Relaxed structures from a DFT study of a Si vacancy near the interface of SiO2 on 4H-SiC(11-20)

They can include metastable forms and reference structures, such as a clean host or a free molecule. Learned potentials proposed many of the starting structures, and made any amorphous part.

A periodic cell (C80H4O57Si105, charge -1, net moment 3 μB), relaxed in r2SCAN:
246
Lattice="10.6618 0 0 0 10.0772 0 0.455 0.5969 26.1351" pbc="T T T"
C 8.101 2.119 0.518
Si 2.802 0.16 0.622
C 2.821 2.083 0.583
C 6.416 9.524 0.613
Si 8.117 0.216 0.713
Si 4.568 5.193 0.718
C 4.549 7.083 0.657
C 10.047 7.227 0.737
Si 6.341 7.629 0.661
Si 1.016 2.639 0.769
Si 6.327 2.73 0.767
C 0.93 4.536 0.774
C 6.334 4.602 0.809
Si 9.918 5.357 0.783
C 1.083 9.519 0.754
Si 1.172 7.675 0.888
Si 9.017 2.735 2.139
Si 0.124 0.176 2.226
Si 5.445 0.155 2.163
Si 3.694 2.674 2.187
C 3.682 4.558 2.235
C 7.267 7.113 2.215
Si 9.044 7.776 2.234
C 3.672 9.622 2.192
C 9.011 9.664 2.225
C 5.459 2.043 2.253
C 0.116 2.061 2.259
C 9.024 4.626 2.263
Si 1.909 5.167 2.288
Si 7.246 5.229 2.305
Si 3.717 7.717 2.252
C 1.98 7.038 2.368
C 2.791 2.064 3.737
C 8.13 2.093 3.717
C 6.354 9.621 3.72
Si 2.799 0.172 3.751
Si 8.125 0.2 3.761
Si 1.009 2.685 3.797
Si 6.348 2.687 3.784
C 1.015 4.567 3.814
C 6.346 4.577 3.803
Si 4.575 5.204 3.784
Si 9.908 5.218 3.807
C 4.609 7.104 3.772
C 9.913 7.12 3.779
Si 1.034 7.724 3.826
Si 6.377 7.737 3.766
C 1.025 9.614 3.762
Si 0.13 0.173 5.313
Si 5.463 0.172 5.289
C 0.125 2.063 5.324
C 5.462 2.065 5.312
Si 3.683 2.688 5.298
Si 9.013 2.699 5.298
C 3.685 4.578 5.314
C 9.016 4.585 5.325
Si 1.911 5.206 5.343
Si 7.24 5.212 5.334
C 1.92 7.103 5.346
C 7.251 7.109 5.303
Si 3.698 7.728 5.314
Si 9.021 7.738 5.319
C 3.686 9.617 5.29
C 9.011 9.63 5.297
Si 2.796 0.172 6.843
Si 8.125 0.178 6.847
C 2.792 2.066 6.833
C 8.124 2.072 6.837
C 4.584 7.104 6.841
Si 6.359 7.729 6.847
C 1.017 9.62 6.849
C 6.35 9.617 6.827
Si 1.014 2.691 6.87
Si 6.346 2.695 6.863
C 1.017 4.579 6.867
C 6.356 4.583 6.852
Si 4.581 5.207 6.863
Si 9.905 5.214 6.867
C 9.911 7.111 6.851
Si 1.025 7.731 6.874
C 5.454 2.058 8.388
C 10.786 2.07 8.408
Si 3.683 2.693 8.383
Si 9.008 2.697 8.397
C 3.679 4.58 8.386
C 9.021 4.583 8.389
Si 1.912 5.21 8.407
Si 7.248 5.216 8.416
C 1.916 7.107 8.397
C 7.249 7.108 8.373
Si 3.693 7.725 8.383
Si 9.02 7.733 8.395
C 3.68 9.614 8.376
C 9.012 9.622 8.381
Si 5.457 10.249 8.38
Si 10.787 10.254 8.399
C 6.28 4.528 9.807
C 2.786 2.061 9.908
C 8.117 2.064 9.928
C 1.033 4.583 9.939
Si 4.589 5.209 9.944
Si 9.901 5.217 9.932
C 4.583 7.101 9.902
C 9.925 7.109 9.918
Si 1.029 7.73 9.937
Si 6.365 7.713 9.92
C 1.013 9.623 9.934
C 6.338 9.621 9.912
Si 2.79 10.245 9.924
Si 8.118 10.248 9.928
Si 1.01 2.698 9.961
Si 6.346 2.699 9.955
Si 3.67 2.682 11.445
C 7.282 7.265 11.439
Si 3.702 7.712 11.436
C 5.44 2.059 11.486
C 10.774 2.078 11.519
Si 8.983 2.707 11.472
C 9.184 4.532 11.464
C 3.687 4.562 11.468
Si 1.923 5.209 11.489
C 1.925 7.105 11.466
Si 9.049 7.72 11.465
C 3.674 9.602 11.461
C 9.015 9.627 11.459
Si 5.443 10.247 11.463
Si 10.783 10.262 11.483
C 2.735 2.037 12.928
C 4.641 7.032 12.907
C 8.078 2.041 13.003
Si 6.324 2.679 13.044
Si 4.598 5.157 13.003
Si 9.936 5.235 12.981
C 9.954 7.116 13.016
Si 1.068 7.742 13.02
Si 6.383 7.717 12.956
C 0.999 9.62 13.021
C 6.296 9.629 13.005
Si 2.765 10.234 12.999
Si 8.078 10.223 12.99
Si 1.015 2.732 13.07
C 1.086 4.628 13.073
C 6.286 4.494 13.196
Si 8.964 2.736 14.444
Si 3.854 7.674 14.405
Si 3.563 2.6 14.456
C 9.036 4.612 14.496
Si 7.282 5.295 14.506
C 2.069 7.208 14.545
C 7.258 7.156 14.511
Si 9.014 7.701 14.532
C 3.719 9.516 14.491
C 8.983 9.556 14.475
Si 10.691 10.219 14.519
C 5.343 2.023 14.593
C 10.712 2.038 14.594
C 3.712 4.502 14.614
Si 1.988 5.325 14.619
Si 5.447 10.214 14.598
H 8.487 9.936 15.376
H 2.861 2.087 15.65
O 4.75 7.257 15.749
O 3.053 9.481 15.819
O 5.496 2.709 15.883
O 6.454 5.043 15.921
O 0.954 5.065 15.853
Si 10.006 5.316 15.925
O 9.693 6.928 15.869
O 0.554 9.471 15.879
O 6.194 9.453 15.858
O 8.441 2.339 15.973
O 0.33 2.432 16.007
Si 5.009 4.301 15.986
Si 6.292 7.804 15.975
Si 1.777 8.41 15.96
Si 9.672 2.809 16.944
O 9.595 4.426 17.238
O 4.357 4.612 17.432
O 6.931 7.481 17.445
O 1.655 7.612 17.356
O 9.664 2.063 18.349
Si 1.734 7.791 18.949
Si 7.166 8.121 18.918
Si 4.558 4.276 18.982
O 8.612 8.87 18.981
O 3.316 8.025 19.225
O 5.865 9.065 19.163
O 4.014 2.806 19.296
O 6.123 4.322 19.368
O 0.64 8.92 19.37
O 3.702 10.424 19.628
O 1.402 6.471 19.841
Si 9.311 2.11 19.916
O 3.752 5.31 19.907
Si 4.41 9.02 19.858
Si 9.839 9.208 20.005
Si 3.303 1.743 20.246
O 1.712 1.996 20.248
O 7.76 2.442 20.178
O 7.198 7.086 20.158
O 9.691 0.66 20.476
O 10.166 3.206 20.738
Si 6.874 3.694 20.657
Si 2.469 5.701 20.797
Si 0.99 2.979 21.309
O 7.743 4.862 21.339
O 1.746 4.401 21.41
O 9.728 8.396 21.392
O 4.599 8.645 21.421
Si 7.178 6.347 21.595
O 3.716 1.779 21.806
O 5.801 3.252 21.761
O 3.02 6.609 22.027
O 5.66 6.352 22.172
Si 4.412 7.364 22.389
Si 4.999 2.208 22.671
O 8.113 6.997 22.743
O 1.012 2.296 22.789
Si 8.99 8.35 22.82
O 5.904 0.924 22.982
O 7.993 9.578 23.128
Si 7.195 0.663 23.921
O 8.08 2.028 23.924
O 4.413 7.892 23.913
O 4.533 2.897 24.043
O 10.042 3.774 24.047
O 10.135 8.28 23.968
Si 0.859 3.132 24.164
O 2.225 4.021 24.337
O 7.593 4.564 24.431
Si 8.644 3.305 24.747
Si 3.637 3.667 25.126
Si 3.963 8.353 25.383
Si 10.302 8.982 25.409
O 6.475 10.473 25.377
O 4.317 5.098 25.528
Si 7.766 5.798 25.502
O 7.446 7.422 25.461
O 0.967 9.959 25.525
O 3.87 9.993 25.479
O 9.147 10.117 25.523
O 0.759 2.453 25.634
H 6.015 2.888 25.736
O 9.377 5.656 25.676
O 2.472 7.747 25.701
H 1.912 5.53 26.039

A periodic cell (C80H4O57Si105, charge +1, net moment 1 μB), relaxed in r2SCAN:
246
Lattice="10.6618 0 0 0 10.0772 0 0.455 0.5969 26.1351" pbc="T T T"
C 8.1 2.121 0.528
Si 2.8 0.164 0.618
C 2.822 2.086 0.588
C 6.415 9.526 0.618
Si 8.115 0.219 0.713
Si 4.569 5.196 0.726
C 4.547 7.085 0.662
C 10.044 7.228 0.745
Si 6.339 7.63 0.668
Si 1.017 2.641 0.768
Si 6.327 2.731 0.774
C 0.93 4.538 0.787
C 6.334 4.603 0.83
Si 9.918 5.359 0.789
C 1.081 9.52 0.756
Si 1.171 7.676 0.887
Si 9.017 2.737 2.136
Si 0.121 0.179 2.222
Si 5.443 0.158 2.163
Si 3.694 2.676 2.187
C 7.264 7.115 2.237
Si 9.041 7.779 2.236
C 3.67 9.625 2.199
C 9.008 9.666 2.234
C 5.459 2.046 2.268
C 0.116 2.063 2.265
C 3.682 4.561 2.251
C 9.024 4.628 2.278
Si 1.908 5.17 2.293
Si 7.246 5.231 2.321
Si 3.714 7.721 2.25
C 1.977 7.041 2.377
Si 2.795 0.175 3.747
C 2.79 2.068 3.748
C 8.13 2.096 3.727
C 6.351 9.623 3.735
Si 8.122 0.203 3.759
Si 1.008 2.688 3.795
Si 6.347 2.69 3.79
C 1.013 4.569 3.83
C 6.346 4.581 3.84
Si 4.574 5.207 3.792
Si 9.905 5.22 3.812
C 4.605 7.107 3.785
C 9.908 7.122 3.795
Si 1.03 7.727 3.826
Si 6.372 7.739 3.776
C 1.022 9.617 3.769
Si 0.128 0.176 5.307
Si 5.457 0.176 5.287
C 0.123 2.066 5.332
C 5.459 2.069 5.33
Si 3.679 2.691 5.296
Si 9.011 2.7 5.293
C 3.686 4.581 5.336
C 9.015 4.587 5.346
Si 1.91 5.209 5.347
C 7.246 7.111 5.342
Si 3.692 7.732 5.311
Si 9.019 7.742 5.323
C 3.683 9.621 5.3
C 9.007 9.632 5.307
Si 7.238 5.213 5.367
C 1.915 7.106 5.359
Si 2.79 0.176 6.836
Si 8.12 0.182 6.838
C 2.79 2.071 6.844
C 8.117 2.073 6.843
C 6.343 9.622 6.846
Si 1.012 2.693 6.865
Si 6.342 2.696 6.867
C 1.024 4.582 6.889
C 6.346 4.587 6.926
Si 4.571 5.21 6.875
Si 9.908 5.215 6.87
C 4.574 7.106 6.859
C 9.906 7.112 6.871
Si 1.022 7.735 6.873
Si 6.342 7.737 6.861
C 1.014 9.622 6.857
C 5.449 2.075 8.409
C 10.776 2.071 8.409
Si 3.67 2.694 8.385
Si 9.003 2.692 8.383
C 3.702 4.584 8.43
C 9.012 4.581 8.395
Si 1.899 5.21 8.429
C 1.902 7.108 8.422
C 7.249 7.106 8.442
Si 3.684 7.734 8.379
Si 9.016 7.745 8.391
C 3.675 9.618 8.387
C 9.005 9.625 8.385
Si 5.444 10.262 8.371
Si 10.782 10.258 8.388
Si 7.251 5.203 8.471
C 2.766 2.066 9.908
C 8.109 2.061 9.923
Si 9.831 5.204 9.946
C 4.603 7.098 9.922
C 9.858 7.108 9.949
Si 1.009 7.739 9.947
Si 6.322 7.798 9.893
C 0.994 9.627 9.938
C 6.338 9.645 9.929
Si 2.774 10.252 9.918
Si 8.119 10.264 9.91
Si 0.989 2.698 9.953
Si 6.341 2.678 9.956
C 0.971 4.587 9.967
Si 4.623 5.198 9.973
C 6.451 4.58 10.105
Si 3.649 2.683 11.435
C 8.815 4.584 11.446
Si 3.691 7.726 11.424
C 5.425 2.067 11.487
C 10.75 2.093 11.516
Si 8.968 2.684 11.464
C 3.675 4.565 11.455
C 7.24 4.765 11.451
Si 1.907 5.212 11.472
C 1.921 7.107 11.457
Si 9.06 7.802 11.483
C 3.666 9.61 11.455
C 8.989 9.648 11.461
Si 5.422 10.273 11.459
Si 10.779 10.274 11.478
C 6.475 4.577 12.805
C 4.7 7.04 12.845
C 2.719 2.038 12.912
Si 4.647 5.155 12.936
Si 9.882 5.224 12.937
Si 6.416 7.794 12.887
C 8.079 2.046 13.003
Si 6.332 2.683 13.027
C 1.037 4.625 13.02
C 9.925 7.115 12.988
Si 1.072 7.75 13.001
C 0.988 9.623 13.007
C 6.308 9.655 12.973
Si 2.755 10.238 12.993
Si 8.083 10.248 13.005
Si 1 2.729 13.064
Si 3.564 2.602 14.428
Si 8.97 2.732 14.449
Si 7.314 5.296 14.362
C 7.28 7.158 14.414
Si 3.887 7.676 14.366
C 3.749 4.504 14.536
C 9.04 4.609 14.462
C 2.094 7.203 14.5
Si 9.027 7.712 14.527
C 3.727 9.518 14.47
C 8.989 9.564 14.477
Si 10.701 10.221 14.522
C 5.354 2.047 14.568
C 10.715 2.039 14.593
Si 1.99 5.326 14.563
Si 5.449 10.225 14.58
H 8.503 9.936 15.387
H 2.856 2.114 15.626
O 6.427 4.971 15.684
O 4.778 7.241 15.697
O 0.966 5.057 15.796
O 9.704 6.926 15.837
O 6.214 9.448 15.811
O 3.086 9.454 15.802
O 5.432 2.68 15.892
Si 10.019 5.314 15.902
Si 6.309 7.802 15.936
O 0.582 9.452 15.853
O 0.33 2.434 15.998
O 8.441 2.351 15.966
Si 4.986 4.287 15.959
Si 1.805 8.391 15.959
Si 9.675 2.811 16.953
O 9.601 4.435 17.206
O 1.666 7.577 17.331
O 4.417 4.662 17.404
O 6.976 7.444 17.371
O 9.67 2.072 18.347
Si 1.72 7.786 18.939
Si 7.174 8.075 18.884
O 8.604 8.847 18.947
Si 4.566 4.306 18.975
O 5.854 8.988 19.084
O 3.281 8.091 19.201
O 3.924 2.875 19.262
O 0.607 8.9 19.319
O 6.13 4.287 19.35
O 3.827 10.481 19.594
O 1.41 6.461 19.823
Si 4.424 9.028 19.835
Si 9.32 2.104 19.925
O 3.791 5.389 19.864
Si 9.821 9.19 19.988
O 7.207 7.041 20.117
Si 3.313 1.756 20.229
O 7.771 2.436 20.174
O 1.709 1.926 20.252
O 9.681 0.642 20.452
O 10.19 3.193 20.734
Si 6.88 3.683 20.656
Si 2.492 5.701 20.775
Si 1.018 2.954 21.297
O 1.81 4.362 21.347
O 7.748 4.853 21.334
O 9.718 8.389 21.378
O 4.61 8.644 21.392
Si 7.18 6.339 21.581
O 3.718 1.803 21.79
O 5.805 3.249 21.756
O 3.022 6.611 22.012
O 5.661 6.356 22.152
Si 4.416 7.369 22.374
Si 4.996 2.211 22.67
O 8.105 7.001 22.729
O 1.027 2.306 22.791
Si 8.985 8.351 22.813
O 5.891 0.922 22.989
O 7.991 9.581 23.13
Si 7.186 0.66 23.922
O 8.068 2.027 23.935
O 4.409 7.897 23.901
O 4.531 2.904 24.042
O 10.037 3.771 24.049
O 10.129 8.279 23.965
Si 0.858 3.137 24.164
O 2.22 4.033 24.349
O 7.586 4.564 24.446
Si 8.64 3.305 24.746
Si 3.636 3.674 25.123
Si 3.962 8.353 25.373
Si 10.299 8.98 25.403
O 6.472 10.467 25.384
O 4.318 5.1 25.542
Si 7.767 5.796 25.515
O 7.452 7.421 25.479
O 0.968 9.954 25.529
O 3.87 9.992 25.483
O 9.149 10.117 25.531
O 0.758 2.456 25.639
O 9.376 5.648 25.69
O 2.475 7.743 25.709
H 6.008 2.885 25.75
H 1.912 5.534 26.052

A periodic cell (C80H4O57Si105, charge -1, net moment 1 μB), relaxed in r2SCAN:
246
Lattice="10.6618 0 0 0 10.0772 0 0.455 0.5969 26.1351" pbc="T T T"
C 8.085 2.125 0.533
Si 2.785 0.164 0.625
C 2.806 2.09 0.59
C 6.399 9.529 0.625
Si 8.1 0.221 0.725
Si 4.553 5.2 0.737
C 4.53 7.089 0.664
Si 6.324 7.633 0.679
Si 1.001 2.645 0.778
Si 6.311 2.735 0.785
C 0.913 4.542 0.792
C 6.319 4.607 0.837
Si 9.9 5.363 0.804
C 10.027 7.233 0.752
C 1.065 9.525 0.761
Si 1.154 7.68 0.896
Si 0.105 0.182 2.235
Si 5.427 0.161 2.175
Si 3.677 2.68 2.198
Si 9 2.741 2.154
C 7.246 7.119 2.241
C 3.652 9.629 2.199
C 8.992 9.67 2.238
C 0.1 2.067 2.268
C 5.442 2.05 2.27
C 3.664 4.565 2.253
C 9.006 4.633 2.286
Si 1.89 5.174 2.306
Si 7.228 5.236 2.337
Si 3.696 7.724 2.26
Si 9.023 7.782 2.253
C 1.958 7.045 2.381
C 2.772 2.072 3.747
C 8.112 2.101 3.732
C 6.334 9.628 3.734
Si 2.778 0.179 3.758
Si 8.105 0.207 3.774
Si 0.99 2.692 3.808
Si 6.329 2.696 3.803
C 0.995 4.574 3.833
C 6.329 4.587 3.844
Si 4.556 5.212 3.805
Si 9.886 5.226 3.831
C 4.585 7.112 3.784
C 9.887 7.128 3.804
Si 1.01 7.731 3.84
Si 6.354 7.744 3.793
C 1.004 9.621 3.771
Si 0.108 0.18 5.322
Si 5.443 0.179 5.301
C 0.105 2.072 5.334
C 5.443 2.076 5.33
Si 3.663 2.697 5.308
Si 8.993 2.707 5.312
C 3.667 4.587 5.336
C 7.22 7.12 5.345
Si 3.671 7.737 5.323
Si 8.99 7.746 5.35
C 3.665 9.627 5.296
C 8.989 9.638 5.311
C 8.996 4.594 5.353
Si 1.891 5.216 5.362
Si 7.219 5.226 5.385
C 1.89 7.112 5.363
Si 2.772 0.18 6.846
C 2.772 2.076 6.84
C 4.547 7.112 6.85
C 6.328 9.629 6.837
Si 8.103 0.184 6.861
C 8.103 2.08 6.85
Si 0.995 2.698 6.879
Si 6.327 2.711 6.88
C 1.003 4.586 6.891
C 6.333 4.599 6.93
Si 4.554 5.221 6.887
Si 9.886 5.226 6.892
C 9.868 7.12 6.89
Si 0.982 7.739 6.89
Si 6.325 7.738 6.905
C 0.994 9.628 6.855
Si 5.437 0.197 8.375
C 5.433 2.095 8.398
C 10.768 2.075 8.415
Si 3.66 2.702 8.388
Si 8.993 2.702 8.405
C 3.681 4.585 8.423
C 8.999 4.59 8.408
Si 1.88 5.224 8.44
C 1.85 7.115 8.414
Si 3.637 7.732 8.377
C 3.66 9.624 8.37
C 8.994 9.628 8.391
Si 10.769 10.256 8.406
Si 7.237 5.235 8.494
C 7.204 7.124 8.463
Si 8.972 7.742 8.453
C 2.766 2.063 9.905
C 8.109 2.066 9.932
C 4.509 7.094 9.856
C 1 9.625 9.936
C 6.322 9.68 9.883
Si 2.779 10.242 9.919
Si 8.109 10.252 9.932
Si 0.992 2.703 9.965
Si 6.338 2.685 9.962
C 0.965 4.591 9.971
Si 4.606 5.218 9.969
Si 9.821 5.227 9.971
C 9.823 7.119 10.011
Si 0.971 7.732 9.974
Si 6.25 7.782 10.031
C 6.447 4.591 10.115
Si 3.663 2.677 11.432
C 3.68 4.552 11.449
Si 3.71 7.7 11.414
C 3.686 9.596 11.439
Si 5.453 10.257 11.437
C 5.433 2.063 11.484
C 10.768 2.095 11.521
Si 8.982 2.683 11.476
C 8.823 4.586 11.464
C 7.248 4.766 11.464
Si 1.918 5.212 11.478
C 1.928 7.102 11.46
C 9.029 9.664 11.456
Si 10.787 10.268 11.479
Si 8.985 7.771 11.653
Si 6.636 7.72 12.579
C 6.492 4.558 12.815
C 4.765 7.013 12.804
C 2.739 2.019 12.905
Si 4.67 5.158 12.921
C 6.366 9.616 12.913
C 8.101 2.038 13.011
Si 6.353 2.669 13.021
C 1.068 4.608 13.028
Si 9.921 5.233 12.961
Si 1.119 7.734 13.023
C 1.022 9.614 13.005
Si 2.789 10.217 12.976
Si 8.114 10.226 12.986
Si 1.026 2.719 13.064
C 10.043 7.102 13.071
Si 3.974 7.644 14.313
Si 3.595 2.572 14.412
Si 8.994 2.723 14.446
Si 7.341 5.302 14.365
C 7.316 7.134 14.397
C 3.78 9.49 14.436
C 5.378 2.008 14.546
C 3.777 4.474 14.53
C 9.071 4.594 14.476
C 2.177 7.188 14.499
Si 9.055 7.684 14.543
C 9.02 9.547 14.476
Si 5.51 10.173 14.512
Si 10.732 10.198 14.514
C 10.739 2.02 14.593
Si 2.029 5.319 14.56
H 8.527 9.932 15.376
H 2.885 2.086 15.611
O 6.463 4.926 15.693
O 4.825 7.224 15.681
O 0.999 5.059 15.8
O 0.638 9.433 15.843
O 6.257 9.43 15.778
O 3.145 9.457 15.776
O 5.454 2.638 15.883
Si 5.018 4.25 15.928
Si 10.047 5.312 15.905
O 9.719 6.916 15.895
Si 6.365 7.777 15.867
Si 1.878 8.384 15.921
O 8.468 2.341 15.974
O 0.361 2.416 16.005
Si 9.706 2.804 16.94
O 9.65 4.422 17.221
O 1.728 7.596 17.323
O 4.444 4.624 17.386
O 6.979 7.454 17.364
O 9.681 2.067 18.346
Si 4.585 4.296 18.949
Si 1.738 7.787 18.917
Si 7.179 8.076 18.855
O 8.609 8.854 18.959
O 5.87 9.002 19.106
O 3.293 8.079 19.248
O 3.946 2.868 19.274
O 0.62 8.891 19.323
O 6.144 4.279 19.357
O 3.822 10.474 19.605
O 3.807 5.376 19.846
O 1.42 6.454 19.798
Si 4.439 9.029 19.844
Si 9.334 2.105 19.915
Si 9.833 9.193 19.982
O 7.21 7.043 20.103
Si 3.321 1.756 20.231
O 7.786 2.433 20.196
O 1.718 1.932 20.257
O 9.703 0.647 20.455
O 10.199 3.201 20.728
Si 6.891 3.682 20.662
Si 2.508 5.704 20.747
Si 1.025 2.965 21.293
O 1.822 4.371 21.339
O 7.751 4.86 21.339
O 9.731 8.403 21.384
O 4.626 8.66 21.41
Si 7.182 6.35 21.564
O 3.723 1.805 21.795
O 5.818 3.252 21.769
O 3.032 6.613 21.99
O 5.665 6.364 22.15
Si 4.418 7.375 22.372
Si 4.997 2.22 22.677
O 8.102 7.015 22.717
O 1.024 2.324 22.79
Si 8.984 8.363 22.81
O 5.889 0.929 23
O 7.988 9.592 23.128
Si 7.184 0.666 23.932
O 8.062 2.035 23.942
O 4.39 7.89 23.905
O 4.518 2.914 24.043
O 10.116 8.285 23.973
O 10.025 3.778 24.051
Si 0.848 3.149 24.168
O 2.211 4.044 24.349
O 7.577 4.571 24.452
Si 8.63 3.312 24.761
Si 3.624 3.678 25.133
Si 3.946 8.353 25.38
Si 10.28 8.984 25.416
O 6.461 10.47 25.387
O 4.307 5.104 25.544
Si 7.751 5.8 25.528
O 7.435 7.424 25.481
O 0.946 9.961 25.533
O 3.852 9.994 25.482
O 9.128 10.121 25.534
O 0.748 2.464 25.637
O 9.362 5.653 25.698
O 2.454 7.751 25.71
H 5.998 2.895 25.753
H 1.894 5.539 26.059

A periodic cell (C80H4O57Si105), relaxed in r2SCAN:
246
Lattice="10.6618 0 0 0 10.0772 0 0.455 0.5969 26.1351" pbc="T T T"
C 8.091 2.111 0.528
Si 2.791 0.153 0.623
C 2.812 2.076 0.587
C 6.405 9.516 0.619
Si 8.106 0.209 0.718
Si 4.559 5.186 0.728
C 4.537 7.075 0.663
C 10.035 7.219 0.747
Si 6.33 7.62 0.669
Si 1.007 2.631 0.77
Si 6.317 2.721 0.776
C 0.919 4.528 0.787
C 6.324 4.593 0.828
Si 9.907 5.349 0.794
C 1.072 9.511 0.76
Si 1.161 7.666 0.892
Si 9.007 2.727 2.144
Si 5.434 0.146 2.168
Si 0.112 0.169 2.229
Si 3.684 2.666 2.19
C 3.671 4.55 2.249
C 7.254 7.104 2.233
Si 9.031 7.768 2.243
C 3.66 9.614 2.2
C 8.999 9.656 2.236
C 5.449 2.035 2.266
C 0.106 2.053 2.265
C 9.013 4.618 2.279
Si 1.897 5.16 2.297
Si 7.234 5.22 2.324
Si 3.704 7.71 2.255
C 1.966 7.031 2.379
C 2.78 2.057 3.746
C 8.119 2.085 3.728
C 6.342 9.611 3.734
Si 2.786 0.164 3.754
Si 8.113 0.192 3.767
Si 0.997 2.678 3.8
Si 6.337 2.678 3.794
C 1.001 4.559 3.828
C 6.334 4.569 3.834
Si 4.562 5.195 3.794
Si 9.893 5.21 3.819
C 4.594 7.096 3.783
C 9.896 7.113 3.798
Si 1.018 7.717 3.833
Si 6.362 7.727 3.778
C 1.012 9.607 3.771
Si 0.118 0.166 5.316
Si 5.449 0.161 5.295
C 0.113 2.057 5.332
C 5.449 2.055 5.326
Si 3.669 2.679 5.3
Si 9.001 2.691 5.301
C 3.672 4.57 5.33
C 9.003 4.578 5.346
C 7.233 7.097 5.331
Si 3.679 7.72 5.316
Si 9.004 7.731 5.335
C 3.673 9.609 5.3
C 8.997 9.622 5.31
Si 1.897 5.2 5.352
Si 7.225 5.2 5.367
C 1.901 7.097 5.361
Si 2.783 0.165 6.844
C 2.78 2.059 6.841
C 8.109 2.063 6.846
C 6.338 9.604 6.845
Si 8.113 0.17 6.851
Si 1.002 2.686 6.871
Si 6.332 2.678 6.871
C 1.01 4.574 6.886
C 6.331 4.568 6.912
Si 4.559 5.198 6.875
Si 9.893 5.209 6.879
C 4.558 7.093 6.854
C 9.889 7.107 6.881
Si 1.003 7.727 6.883
Si 6.333 7.717 6.864
C 1.004 9.616 6.859
C 5.441 2.047 8.405
C 10.772 2.069 8.413
Si 3.665 2.68 8.385
Si 8.996 2.69 8.393
C 3.683 4.569 8.415
C 9.001 4.578 8.398
Si 1.884 5.208 8.432
C 1.871 7.104 8.426
C 7.235 7.088 8.415
Si 3.66 7.717 8.381
Si 8.998 7.737 8.421
C 3.669 9.604 8.387
C 9 9.621 8.392
Si 5.446 10.23 8.386
Si 10.777 10.254 8.4
Si 7.231 5.189 8.459
C 2.765 2.065 9.908
C 8.107 2.058 9.928
Si 4.612 5.188 9.95
C 4.568 7.081 9.895
Si 6.317 7.711 9.911
C 0.997 9.631 9.942
C 6.349 9.601 9.941
Si 2.777 10.248 9.924
Si 8.124 10.254 9.931
Si 0.987 2.708 9.96
Si 6.337 2.671 9.952
C 0.962 4.597 9.966
Si 9.814 5.231 9.957
C 9.817 7.126 10
Si 0.979 7.741 9.97
C 6.433 4.553 10.079
Si 3.659 2.686 11.433
C 3.679 4.569 11.448
C 8.799 4.619 11.441
C 7.208 4.827 11.406
Si 3.714 7.725 11.421
C 5.433 2.063 11.485
C 10.756 2.114 11.52
Si 8.965 2.712 11.467
Si 1.913 5.222 11.47
C 1.933 7.116 11.462
C 3.681 9.612 11.453
C 9.02 9.687 11.471
Si 5.443 10.262 11.465
Si 10.786 10.292 11.482
Si 8.972 7.827 11.602
C 6.481 4.603 12.784
C 4.773 7.061 12.822
Si 6.585 7.801 12.842
C 2.729 2.047 12.909
Si 4.666 5.184 12.92
Si 9.889 5.253 12.937
C 8.089 2.073 13.01
Si 6.343 2.708 13.017
C 1.046 4.637 13.019
C 9.979 7.135 13.036
Si 1.095 7.763 13.009
C 1.01 9.64 13.009
C 6.339 9.668 12.977
Si 2.776 10.246 12.99
Si 8.104 10.272 13.006
Si 1.012 2.745 13.062
Si 3.944 7.685 14.338
Si 3.579 2.615 14.416
Si 8.983 2.754 14.449
Si 7.325 5.318 14.356
C 3.764 4.519 14.525
C 9.054 4.628 14.468
C 2.145 7.218 14.492
C 7.311 7.174 14.457
C 3.76 9.528 14.463
C 9.011 9.582 14.487
Si 10.723 10.233 14.521
C 5.365 2.059 14.562
C 10.728 2.053 14.593
Si 2.01 5.345 14.552
Si 9.059 7.723 14.557
Si 5.479 10.236 14.567
H 8.525 9.964 15.393
H 2.866 2.137 15.616
O 6.443 4.965 15.679
O 4.804 7.256 15.694
O 0.987 5.078 15.791
O 0.616 9.459 15.849
O 3.119 9.476 15.796
O 6.232 9.47 15.817
O 5.43 2.688 15.894
Si 4.997 4.298 15.942
Si 10.039 5.332 15.904
O 9.727 6.943 15.883
Si 6.333 7.822 15.931
Si 1.848 8.405 15.94
O 0.348 2.445 16.003
O 8.456 2.371 15.971
Si 9.693 2.826 16.948
O 9.633 4.447 17.213
O 1.705 7.6 17.324
O 4.431 4.668 17.398
O 6.967 7.469 17.392
O 9.677 2.084 18.347
Si 1.742 7.785 18.927
Si 7.178 8.097 18.89
Si 4.58 4.297 18.958
O 8.614 8.859 18.961
O 5.869 9.025 19.119
O 3.964 2.851 19.245
O 3.306 8.062 19.224
O 0.628 8.896 19.328
O 6.141 4.289 19.352
O 3.781 10.46 19.599
O 1.419 6.455 19.804
Si 4.428 9.03 19.846
Si 9.329 2.11 19.92
O 3.792 5.355 19.869
Si 9.84 9.197 19.989
O 7.207 7.056 20.122
Si 3.316 1.76 20.217
O 1.717 1.962 20.24
O 7.778 2.433 20.184
O 9.707 0.652 20.451
O 10.189 3.204 20.736
Si 6.887 3.684 20.657
Si 2.496 5.702 20.766
Si 1.017 2.969 21.297
O 7.75 4.859 21.333
O 1.798 4.381 21.365
O 9.731 8.4 21.384
O 4.615 8.657 21.408
Si 7.181 6.345 21.577
O 3.725 1.806 21.778
O 5.814 3.251 21.762
O 3.027 6.618 21.999
O 5.663 6.36 22.153
Si 4.417 7.373 22.375
Si 4.997 2.212 22.667
O 8.11 7.002 22.725
O 1.026 2.307 22.786
Si 8.988 8.353 22.812
O 5.889 0.922 22.989
O 7.989 9.579 23.127
Si 7.182 0.656 23.924
O 8.065 2.022 23.936
O 4.4 7.887 23.905
O 4.521 2.9 24.037
O 10.031 3.764 24.048
O 10.125 8.275 23.969
Si 0.852 3.132 24.164
O 2.213 4.028 24.349
O 7.581 4.557 24.445
Si 8.634 3.298 24.752
Si 3.628 3.665 25.126
Si 3.952 8.343 25.379
Si 10.29 8.973 25.411
O 6.465 10.46 25.383
O 4.31 5.091 25.54
Si 7.757 5.788 25.517
O 7.439 7.412 25.475
O 0.957 9.947 25.533
O 3.86 9.983 25.485
O 9.138 10.109 25.532
O 0.752 2.448 25.635
H 6.001 2.878 25.748
O 9.367 5.641 25.691
O 2.463 7.736 25.71
H 1.901 5.524 26.053
